- monoclinic AgBe4LiNa2Sb4 (C2/m): AK13 CBM effective mass 0.34 m₀